When a Ga atom (bonded to 5 O; to 4 O without the defect; 1.77 Å from the defect) at an O vacancy (charge +2; the missing O was bonded to 3 Ga; nearest metals Ga at 1.8 Å, Ga at 2.0 Å, Ga at 2.4 Å, Ga at 3.2 Å and Ga at 3.2 Å) in amorphous gallium zinc oxide with an atomic Ga:Zn ratio of 5:1 is calculated with r2SCAN meta-GGA (remark: such values missed their lab check; a learned potential made the glass), the nuclear quadrupole coupling constant C_Q of ⁷¹Ga is -6.4 MHz and the quadrupolar asymmetry parameter ηQ is 0.69.

When a Ga atom (bonded to 4 O; 3.13 Å from the defect) at an O vacancy with one H 2.1 Å away (charge -1; as H on metal; the missing O was bonded to 3 Ga; the metals nearest to the vacant site are Ga at 1.4 Å, Ga at 1.6 Å, Ga at 2.2 Å, Ga at 3.2 Å and Ga at 3.6 Å) in non-crystalline Ga2O3 is calculated with HSE06 on r²SCAN geometries (remark: such values missed their lab check; a learned potential made the glass; metals trap two of the electrons), the nuclear quadrupole coupling constant C_Q of ⁷¹Ga is 31.0 MHz.

When a Ga atom (bonded to 4 O at 1.83 to 1.87 Å) (the 3rd highest in coupling of 3 such) in amorphous gallium zinc oxide with an atomic Ga:Zn ratio of 2:1 (pristine structure from quench run 4) is calculated with r²SCAN with semicore states (remark: such values missed their lab check; a learned potential made the glass), the nuclear quadrupole coupling constant C_Q of ⁷¹Ga is -12.3 MHz.

We ran HSE06 on r²SCAN geometries on a Ga atom (neighbours O at 1.86, 1.86, 1.91 and 2.11 Å; H at 1.63 Å; nearest metal Zn at 2.97 Å; 1.63 Å from the defect) at an O vacancy holding one H (charge -1; as H on metal; the missing O was bonded to 1 In, 2 Ga and 1 Zn; nearest metals Ga at 1.6 Å, Ga at 1.8 Å, Zn at 2.5 Å, In at 2.8 Å and Ga at 3.3 Å) in amorphous In-Ga-Zn oxide (In:Ga:Zn = 2:3:1) (remark: such values missed their lab check; a learned potential made the glass; metals trap two of the electrons, and in HSE06 such forms are almost never as stable as charge +1) and found that its nuclear quadrupole coupling constant C_Q of ⁷¹Ga is -12.1 MHz and its quadrupolar asymmetry parameter ηQ is 0.51.

When a Ga atom (bonded to 4 O and 1 H; to 5 O without the defect; 1.82 Å from the defect) at an O vacancy holding two H (charge +2; as one H on metal and a hydroxyl; the missing O was bonded to 3 Ga and 1 Zn; nearest metals Ga at 1.8 Å, Ga at 2.0 Å, Ga at 2.4 Å, Zn at 2.7 Å and Ga at 3.5 Å) in amorphous In-Ga-Zn oxide (In:Ga:Zn = 1:4:1) is calculated with HSE06 on r²SCAN geometries (remark: such values missed their lab check; a learned potential made the glass), the nuclear quadrupole coupling constant C_Q of ⁷¹Ga is 8.4 MHz.

When a Ga atom (bonded to 4 O; 3.57 Å from the defect) at an O vacancy holding one H (charge -1; as H on metal; the missing O was bonded to 2 In and 2 Ga; nearest metals In at 1.8 Å, Ga at 2.0 Å, In at 2.1 Å, Ga at 2.5 Å and Ga at 3.7 Å) in amorphous indium gallium oxide with an atomic In:Ga ratio of 1:2 is calculated with HSE06 on r²SCAN geometries (remark: such values missed their lab check; a learned potential made the glass; metals trap two of the electrons, and in HSE06 such forms are almost never as stable as charge +1), the nuclear quadrupole coupling constant C_Q of ⁷¹Ga is -16.2 MHz.

We ran r2SCAN meta-GGA on a Ga atom (bonded to 4 O; 3.84 Å from the defect) at an O vacancy holding one H (charge -1; as H on metal; the missing O was bonded to 1 In and 2 Ga; nearest metals Ga at 1.3 Å, Ga at 1.8 Å, In at 2.4 Å, Ga at 3.1 Å and Ga at 3.6 Å) in amorphous indium gallium oxide with an atomic In:Ga ratio of 1:5 (remark: such values missed their lab check; a learned potential made the glass; the structure isn't a minimum in HSE06; it may ionize in a larger cell; metals trap two of the electrons, and in HSE06 such forms are almost never as stable as charge +1) and found that its nuclear quadrupole coupling constant C_Q of ⁷¹Ga is -19.0 MHz and its quadrupolar asymmetry parameter ηQ is 0.47.

When a Ga atom (bonded to 4 O; 3.74 Å from the defect) at interstitial H (charge -1; as H on metal; nearest metals Zn at 1.7 Å, Zn at 1.7 Å, In at 3.2 Å, In at 3.2 Å and Zn at 3.5 Å) in amorphous In-Ga-Zn-O (In:Ga:Zn = 2:1:2) is calculated with LAK on r²SCAN geometries (remark: such values missed their lab check; a learned potential made the glass; usually not the lowest form at this charge), the nuclear quadrupole coupling constant C_Q of ⁷¹Ga is 17.7 MHz.

We ran LAK on r²SCAN geometries on a Ga atom (with a share of the trapped electrons; neighbours O at 1.96, 1.97 and 1.97 Å; nearest metal Zn at 2.41 Å; 2.56 Å from the defect) at interstitial H (charge -1; as a hydroxyl; nearest metals Zn at 2.4 Å, Ga at 2.5 Å, Ga at 2.6 Å, Zn at 2.7 Å and Ga at 3.0 Å) in amorphous gallium zinc oxide with an atomic Ga:Zn ratio of 1:1 (remark: such values missed their lab check; a learned potential made the glass; metals trap two of the electrons; includes a lasting rearrangement of the glass) and found that its nuclear quadrupole coupling constant C_Q of ⁷¹Ga is 36.2 MHz and its quadrupolar asymmetry parameter ηQ is 0.58.

When a Ga atom (bonded to 5 O at 1.84 to 2.09 Å) in amorphous indium gallium oxide with an atomic In:Ga ratio of 2:1 (pristine structure from quench run 4) is calculated with r²SCAN with semicore states (remark: such values missed their lab check; a learned potential made the glass), the nuclear quadrupole coupling constant C_Q of ⁷¹Ga is 24.9 MHz.

When a Ga atom (bonded to 4 O; 2.68 Å from the defect) at interstitial H (charge -1; as a hydroxyl; nearest metals In at 2.6 Å, In at 2.6 Å, Ga at 2.7 Å, Ga at 2.8 Å and Ga at 3.0 Å) in amorphous In-Ga-Zn oxide (In:Ga:Zn = 1:2:1) is calculated with LAK on r²SCAN geometries (remark: such values missed their lab check; a learned potential made the glass; metals trap two of the electrons, and in HSE06 such forms are almost never as stable as charge +1; includes a lasting rearrangement of the glass), the nuclear quadrupole coupling constant C_Q of ⁷¹Ga is 22.1 MHz.